First-principles data

Q: What does DFT-HSE06 give for an YIrBi(10-10) slab (space group P-62m) (slab thickness = 19.7 Å)?
A: The work function is 3.18 eV.

Task: estimate the DFT-r2SCAN result for a Mg₂Pd₃Sb(10-10) slab (space group P-3m1) (slab thickness = 7.8 Å).
Answer: work function 4.26 eV

Task: estimate the r2SCAN+D3(BJ)-ATM result for a Ti₂AlC(11-20) slab (space group R3m) (slab thickness = 9.1 Å).
Answer: work function 2.98 eV

Q: What does r2SCAN+SOC give for a Hf₂Nb₂C₃(0 0 1) slab (space group C2/m) (slab thickness = 16.0 Å)?
A: The work function is 3.59 eV.

Q: What does TM give for the (001) surface of NbGa (space group I41/amd) (9.8 Å film) (remark: doubtful)?
A: The work function is 4.07 eV.

Task: estimate the DFT-r2SCAN result for a neutral chlorine vacancy in a sheet of LuHCl (24-atom supercell) (remark: doubtful).
Answer: work function 3.81 eV

Q: What does BEEF-vdW give for an Au₂Ag(0 0 1) slab (space group I4/mmm) (slab thickness = 6.1 Å) (remark: doubtful)?
A: The work function is 5.16 eV.

Q: What does DFT-r2SCAN give for a Nb₄AuSiC₂(11-20) slab (space group P-6m2) (slab thickness = 6.3 Å)?
A: The work function is 3.71 eV.

Q: What does DFT-r2SCAN give for the (001) surface of AuBiTe (space group P213) (13.8 Å film)?
A: The work function is 4.33 eV.

Q: What does DFT-PBEsol give for a CaNi₂P₄(0 1 0) slab (space group Fddd) (slab thickness = 11.5 Å)?
A: The work function is 4.00 eV.

Q: What does r2SCAN+SOC give for the (10-10) surface of Pd6Ge2Sb (space group P-62m) (6.2 Å film)?
A: The work function is 4.52 eV.

Q: What does DFT-PBEsol give for the (100) surface of Ti2ZnSn (space group I4/mmm) (4.0 Å film)?
A: The work function is 4.07 eV.

Task: estimate the HISS result for a slab model of the (100) surface of Y₂GaSi₂ (film thickness ~8 Å, plane indexed on the ordered lattice, Lu replacing the outermost Y atoms).
Answer: work function 3.96 eV

Task: estimate the DFT-HSE06 result for the (100) surface of Ru3Co3Ni2Al4 (space group P2/m) (18.2 Å film) (remark: doubtful).
Answer: work function 4.85 eV

Task: estimate the DFT-r2SCAN result for the (010) surface of SrInSn4 (space group Immm) (14.0 Å film).
Answer: work function 4.08 eV

Task: estimate the r2SCAN+SOC result for an Au₃Ag₂(1 1 0) slab (space group I4/mmm) (slab thickness = 8.1 Å).
Answer: work function 4.68 eV

Q: What does DFT-r2SCAN give for a CaAg₂ZnF₈(0 1 0) slab (space group C2/m) (slab thickness = 3.4 Å)?
A: The work function is 7.77 eV.

Task: estimate the DFT-PBEsol result for a RuCoNi₂(11-20) slab (space group R-3m) (slab thickness = 7.6 Å).
Answer: work function 4.56 eV

Task: estimate the MS0 result for a MnCr₂TeO₈(1 0 0) slab (space group Cmmm) (slab thickness = 9.5 Å) (remark: not the ground state).
Answer: work function 5.76 eV

Task: estimate the DFT-HSE06 result for a two-dimensional crystal of HfCrS₂Te₂ (space group P2/m) (N = 2 layers) (remark: doubtful: this k-mesh is coarse for a metal).
Answer: work function 5.72 eV

Q: What does HSE12s+SOC give for a Ca₃PdCu(0 1 0) slab (space group P2₁/m) (slab thickness = 6.3 Å)?
A: The work function is 2.70 eV.

Q: What does HSEsol give for a slab model of the (100) surface of CaCuP₂ (film thickness ~10 Å, plane indexed on the ordered lattice, Y replacing the outermost Ca atoms)?
A: The work function is 4.41 eV.

Task: estimate the DFT-PBEsol result for a rutile iridium(IV) oxide(1 0 0) slab (slab thickness = 9.0 Å) (remark: doubtful: the cells may differ in a second way, such as a distortion that only some of them made, so their differences needn't come from the stated change).
Answer: work function 6.29 eV

Q: What does vdW-DF2 give for a ScTi₂Co₃(1 0 1) slab (space group P4/mmm) (slab thickness = 11.3 Å) (remark: doubtful)?
A: The work function is 4.11 eV.